First-principles data

According to r2SCAN, MoFeSi (F-43m) has a magnetization M of 0.0 Bohr magnetons per atom.
According to r2SCAN+rVV10, Zn2In2Al3SbN8 (P1) has a magnetization M of 0.0 Bohr magnetons per atom.
At the r2SCAN level, Al4N5H3 (P3) shows a magnetization M of 0.0 Bohr magnetons per atom.
At the r2SCAN+rVV10 level, tellurium(VI) oxide (Cmcm) shows a magnetization M of 0.0 Bohr magnetons per atom.